Crystal & Space group & System & Theory & Remark & Principal ¹⁴N hyperfine value (smallest in size) [MHz] & Principal ¹⁴N hyperfine value (middle in size) [MHz] & Principal ¹⁴N hyperfine value (largest in size) [MHz] & Core-polarization part of the isotropic ¹⁴N hyperfine coupling [MHz] \\
\hline
β-Si$_{3}$N$_{4}$ & #176 & P replacing Si neighboring an interstitial H atom, charge +1, spin 1/2, about C1 symmetry, nucleus: N with 1 P at 1.66 Å and 2 Si at 1.79 Å, 2.47 Å from the atom with the most spin & HSE06 & this charge is never the stable one & 2.00 & 2.03 & 8.13 & -1.77 \\
AlN (aluminum nitride) & - & N self-interstitial, charge -2, spin 1/2, about Cs symmetry, nucleus: N with 4 Al at 1.82 to 1.97 Å, 2.46 Å from the atom with the most spin & HSE06 & this charge is never the stable one & 13.7 & 13.8 & 22.6 & -2.65 \\
Si$_{2}$N$_{2}$O & #36 & oxygen–silicon divacancy, charge 0, spin 1, about C1 symmetry, nucleus: N with 2 Si at 1.70 to 1.71 Å, 3.0 Å from the atom with the most spin & HSE06 & the ground state is unsure & 3.87 & 5.64 & 56.1 & -17.4 \\
BN & #216 & N self-interstitial, charge 0, spin 1/2, about D2 symmetry, nucleus: N with 1 N at 1.27 Å and 2 B at 1.44 Å, part of the defect and with the most spin, mean of 2 alike & HSE06 & - & -11.2 & -11.4 & 59.1 & -22.9 \\
GaN (gallium nitride) & - & interstitial W atom, charge +3, spin 1/2, about Cs symmetry, nucleus: N with 3 Ga at 1.96 to 1.98 Å and 1 W at 1.98 Å, 1.98 Å from the atom with the most spin, mean of 2 alike & HSE06 & - & 3.45 & -5.57 & -6.58 & -1.26 \\
polar orthorhombic HfO$_{2}$ & #29 & N replacing O, charge +2, spin 1/2, on the O site with 3 Hf at a mean 2.10 Å, about C1 symmetry, nucleus: N with 1 O at 1.39 Å and 2 Hf at 2.10 to 2.20 Å, part of the defect and with the most spin & HSE06 & the electron may be partly the host's own & -8.83 & -10.9 & 108 & -39.3 \\